Computed values

[r²SCAN+U] BiCu2O4 [I41/a]: computed smallest direct band-gap energy Eg,dir = 0.53 eV